First-principles data

crystal & symmetry & system & theory & remark & result \\
\hline
ordered Mg0.125Zn0.875Se & F-43m & point defect Ba_Mg, ordered alloy & r2SCAN with HSE06 band edges + a polaron self-interaction correction & may be too deep; the host's gap may be too narrow & transition level above valence band (+1/0) 0.44 eV; transition level below conduction band (+1/0) 2.05 eV \\
Al(C2H5)2 on Al/Ru-terminated RuAl(110) & - & - & optB88-vdW//rev-vdW-DF2 & the same calculation in rev-vdW-DF2 missed its lab check & formation energy (against Al(s), CH4(g) and H2(g)) 0.81 eV \\
Ru(0001)-(1×1)-H with H in all fcc hollows & - & surface Ru atom (bonded to 3 H and 9 Ru, and to Si of the adsorbate; 0.1 Å above the adsorbate-free surface's top heavy atom) beside intact adsorbed SiH2(NEt2)2, surface coverage 0.63 nm⁻² & PBEsol ΔSCF on r2SCAN+rVV10 geometries & its lab check passed, but had no case like this; at best metastable, as a reacted form is lower & core-level Ru 3d5/2 binding energy (from the Fermi level, calibrated to one measured line) 279.78 eV; core-level Ru 3d5/2 binding-energy shift (relative to the substrate's own line) -0.22 eV \\
gas-phase oxidative addition of H2O to IrCl3 to form IrH(OH)Cl3 & - & - & ωB97X-D3(BJ) & - & Hirshfeld charge on the Ir in the first reactant 0.28 e; O-H distance (reacting bond in the second reactant) 0.96 Å; O-H Mayer bond order (reacting bond in the second reactant) 1.00; Hirshfeld charge on the O in the second reactant -0.33 e \\
a shorted capacitor of wurtzite ZnO (0001) between Ta(110) electrodes & - & 8 cation planes thick, bcc Ta strained to fit the film, single domain & r2SCAN+rVV10 & not checked against measurements; an electrode reconstructed; an interface reacted; a band edge is near the Fermi level in r2SCAN+rVV10, so carriers may spill into the film & out-of-plane zero-field polarization of the structure in the film's middle (counted from the layered hexagonal structure) 87.2 μC/cm²; electric displacement field in the film's middle 88.7 μC/cm² \\
the reaction CH2CC* → CHCC* + H* on Al/Cu-terminated η2-CuAl(001) (axes b < c < a) & - & - & optB88-vdW//rev-vdW-DF2 & not checked against measurements & reaction energy (each species adsorbed separately) 0.45 eV \\
rutile tin(IV) oxide & P4_2/mnm & In_Sn-In_Sn associate, charge -1, spin 1/2, about Cs symmetry, nucleus: Sn with 6 O at 2.01 to 2.12 Å, 2.12 Å from the atom with the most spin & r2SCAN on HSE06 geometries & the isotropic part lacks core polarization & isotropic ¹¹⁹Sn hyperfine coupling a 157 MHz; axial ¹¹⁹Sn hyperfine coupling b (A∥ = a + 2b) 5.81 MHz \\
non-crystalline In-Zn oxide of metal composition In:Zn = 1:3 & - & Zn atom (bonded to 4 O; 2.29 Å from the defect) at interstitial H (charge -1; as a hydroxyl; nearest metals Zn at 2.3 Å, Zn at 2.5 Å, Zn at 2.7 Å, In at 2.7 Å and In at 2.7 Å) & r²SCAN & such values missed their lab check; a learned potential made the glass; it may ionize in a larger cell; metals trap two of the electrons, and in HSE06 such forms are almost never as stable as charge +1 & quadrupole coupling C_Q of ⁶⁷Zn -17.5 MHz; field-gradient asymmetry η 0.08 \\
amorphous form of Ga2O3 & - & O atom (of a hydroxyl; neighbours Ga at 1.85 Å (which has 5 O), Ga at 2.01 Å (6 O); H at 1.003 Å; 1.0 Å from the defect) at interstitial H (charge -1; as a hydroxyl; nearest metals Ga at 2.4 Å, Ga at 2.5 Å, Ga at 2.7 Å, Ga at 3.3 Å and Ga at 3.3 Å) & LAK on r2SCAN geometries & such values missed their lab check; a learned potential made the glass; metals trap two of the electrons; includes a lasting rearrangement of the glass; the sign means little, as η is near 1 & quadrupole coupling C_Q of ¹⁷O 5.16 MHz; field-gradient asymmetry η 0.99 \\
HfO2-on-germanium system with (001) substrate orientation & - & Hf atom (bonded to 6 O at 1.95 to 2.40 Å and 1 F at 2.43 Å; bonded to the added F; 2.2 Å into the amorphous HfO2 from the interface) at a Ge dangling bond (backed by three Ge) with added F (charge 0; at the interface) in a stack & PBEsol ΔSCF on HSE06 geometries & atoms' shifts narrowly missed their lab check; one small model of the interface; the frozen core made Hf's shifts 21% too large in test molecules & core-level Hf 4f binding-energy shift (relative to the mean line inside the amorphous HfO2 without the defect) 0.58 eV; initial-state part of the Hf 4f shift (relative to the mean line inside the amorphous HfO2 without the defect) 0.70 eV; final-state (screening) part of the Hf 4f shift (relative to the mean line inside the amorphous HfO2 without the defect) -0.12 eV \\
a-InGaZnO (In:Ga:Zn = 1:2:1) & - & O atom (bonded to 1 In and 2 Ga; 3.23 Å from the defect) at an O vacancy (charge +2; the missing O was bonded to 1 In and 2 Ga; nearest metals Ga at 2.0 Å, In at 2.4 Å, Ga at 3.0 Å, Ga at 3.1 Å and Ga at 3.2 Å) & r²SCAN & not checked against measurements; a learned potential made the glass; without the cell's charged background, about 0.2 eV higher per unit of positive charge; with the core hole its sign may differ & initial-state O 1s binding-energy shift (relative to its element's mean in the defect-free film) 0.04 eV; initial-state O 1s binding-energy shift (relative to the same atom without the defect) 0.12 eV \\
monoclinic HfO2 & P21/c & vacancy of O next to a vacancy of O, on the O site with 4 Hf neighbours at a mean 2.20 Å and the O site with 4 Hf neighbours at a mean 2.20 Å, net spin 0 μB at charge -2 and 1 μB at charge -3 & r²SCAN & the spin is unsure; one charge would lose its carrier to a band; such values missed their lab check & relaxation energy (charge -2, from the geometry of charge -3) 0.47 eV; Huang Rhys factor (charge -2, from the geometry of charge -3) 9.8; effective phonon energy (charge -2, along the -2/-3 configuration coordinate) 29 meV; relaxation energy (charge -3, from the geometry of charge -2) 0.42 eV; Huang Rhys factor (charge -3, from the geometry of charge -2) 8.5; effective phonon energy (charge -3, along the -2/-3 configuration coordinate) 26 meV \\
clean, distorted cubic TaN(100) surface & - & N atom (bonded to 2 C and Zr, and to Ta of the surface; N-C 1.47 to 1.48 Å, N-Zr 2.33 Å, N-surface Ta 2.33 Å; one of 2 alike) of intact adsorbed Zr(NEtMe)4, surface coverage 0.65 nm⁻² & r2SCAN on r2SCAN+rVV10 geometries & the thin slab distorts; the surface is metastable, as it has a lower form; the hole is probably overscreened in this small cell & Bader charge of N (with the core hole, counting its charge) -1.20 e; adsorbate's gain of Bader electrons with the core hole (which overstates the charge transfer) 0.59 \\
the reaction Mo(acac)3* → Mo(CH3C(O)CC(CH3)O)(acac)2* + H* on Mo(110) precovered with 4.6 CH3 per nm² & - & 1.75 nm² cell, acac: acetylacetonate & harmonic transition-state theory on rev-vdW-DF2 & this method missed its lab check on clean surfaces' barriers; any barrier to entering the layer is left out; may be too fast, as any rise to the separated fragments isn't counted & log10 of the reaction probability per collision from the gas (300 °C, if the layer doesn't block it) 0.0 \\
silicon-rich amorphous SiN:H network in which H makes up 13% of the atoms (Si52N56H16 cell) & - & one H2 molecule, at one cell's bottleneck, in a ring of 7 Si and 5 N atoms, centred 1.3 Å from the nearest atom of the undisturbed glass, closest contact H to H 1.54 Å & PBE0-D3(BJ) on r2SCAN+rVV10 geometries & not checked against measurements; the glass is a bond-switching model & barrier to permeation (highest point of the easiest path through the glass, relative to the free gas) 2.40 eV; barrier to diffusion (highest point of the easiest path through the glass, relative to the lowest site) 2.59 eV \\
AlN(0001) with 75% OH and 25% H2O on the top-layer Al sites & - & Cl atom (bonded to Si; accepting 2 H bonds from O; one of 2 alike) of intact adsorbed SiCl4, surface coverage 1.00 nm⁻² & HSE06 ΔSCF on r2SCAN+rVV10 geometries & not checked against measurements; the slab has an unscreened polarization field; the surface is metastable, as it has a lower form; partly dissociated, with a bond stretched by over 18%; a bond of the surface opens & core-level Cl 2p3/2 binding-energy shift (relative to Cl bonded to Si in gaseous SiCl4) -3.44 eV \\
non-crystalline In-Ga oxide of metal composition In:Ga = 1:2 & - & In atom (bonded to 5 O at 2.03 to 2.32 Å), no defects, quench #7 & LAK on r2SCAN geometries & such values missed their lab check, which had only other elements; a learned potential made the glass & quadrupole coupling C_Q of ¹¹⁵In -256 MHz \\
non-crystalline In-Zn oxide of metal composition In:Zn = 1:5 & - & Zn atom (neighbours O at 1.93, 1.94, 1.97 and 2.09 Å; nearest metal Zn at 2.97 Å; 2.36 Å from the defect) at interstitial H (charge +1; as a hydroxyl; nearest metals Zn at 2.4 Å, Zn at 2.6 Å, Zn at 2.6 Å, Zn at 2.8 Å and Zn at 2.9 Å) & r2SCAN ΔSCF & not checked against measurements; a learned potential made the glass; includes a lasting rearrangement of the glass; without the cell's charged background, about 0.2 eV higher per unit of positive charge & core-level Zn 2p binding-energy shift (relative to its element's mean in the defect-free film) 0.05 eV \\
bare Cu2O(111) & - & O atom (bonded to C; one of 5 alike) of intact adsorbed Mo(CO)6, coverage 0.81 per nm² & r2SCAN ΔSCF on r2SCAN+rVV10 geometries & not checked against measurements; another termination may be more stable; the surface is metastable, as it has a lower form; partly dissociated, with a bond stretched by over 18%; includes a rearrangement of the slab; a bond of the surface opens; less sure, as electrons probably drifted into a level that the hole pulls down & core-level O 1s binding-energy shift (relative to O bonded to C in gaseous hexacarbonylmolybdenum) -1.44 eV; final-state (screening) part of the O 1s shift (relative to O bonded to C in gaseous hexacarbonylmolybdenum) -1.66 eV \\
GaS multilayer (N = 4) with stacking sequence (AbbA)(BaaB)(AbbA)(BaaB) & - & bottom-up stacking notation, uppercase anions & rev-vdW-DF2 with spin-orbit coupling & not checked against measurements & share of the conduction band minimum on layer 1 from the bottom 19 %; share of the conduction band minimum on layer 2 from the bottom 31 %; share of the conduction band minimum on layer 3 from the bottom 31 %; share of the conduction band minimum on layer 4 from the bottom 19 % \\
(110) face of GaSb with no preadsorbed species & - & etch step *SbH + HBr(g) → Br (on 1 Ga) + *SbH-H (HBr splitting its H-Br bond; once the site has reacted with 1 HBr), 1.58 nm² slab model & r2SCAN+rVV10 & not checked against measurements & adsorption energy before reaction (negative if bound) -0.75 eV; reaction energy (from the separated reactants to the product) -0.65 eV \\
bare hexagonal La2O3(0001) surface & - & Cl atom (bonded to 3 La of the surface) of reacted SiMe3Cl (split into C3H9Si (on O) and Cl (on La)), surface coverage 0.83 nm⁻² & PBEsol ΔSCF on r2SCAN+rVV10 geometries & its lab check passed, but had no case like this; other products may be lower; a little less sure, as it converged slowly & core-level Cl 2p3/2 binding energy (from the vacuum level of the adsorbate-free surface, calibrated to one measured line) 202.44 eV \\
diamond-cubic germanium & Fd-3m & point defect Ti_i, at the measured lattice, charge +2, spin 1, about C3v symmetry, nucleus: Ge with 4 Ge at 2.44 to 2.45 Å, 6.18 Å from the atom with the most spin, mean of 3 alike & HSE & - & net spin on the atom (in its Voronoi cell) 0.002 electrons; net s spin on the atom (in its PAW sphere) 0.001 electrons; net p spin on the atom (in its PAW sphere) 0.001 electrons \\
V_O–S complex near the a-HfO2/a-InGaZnO4 interface & - & at a depth of 0.0 Å in amorphous HfO2 from interface 1 & r²SCAN & one site in one model; one charge is only metastable; the glass itself may hold the carrier; includes a wider rearrangement of the stack; the same calculation in HSE06 missed its lab check & transition level above valence band of amorphous InGaZnO4 (+4/+3) 2.13 eV; transition level above valence band of amorphous InGaZnO4 (+2/+1) 2.14 eV \\